Calculated properties

compound, space group, theory, remark, hole effective mass (harmonic mean over directions) [m_e]
yttrium tungsten nitride (YWN3), Pm, GLLB-SC, -, 0.608
BaSb2O6, C2/m, r2SCAN+D3(BJ), doubtful, 2.631
Na2HOCl, P4mm, HSE06+D3(BJ), doubtful, 1.734
lead scandium niobium oxide (Pb2ScNbO6), P4/mmm, HSE, doubtful, 0.465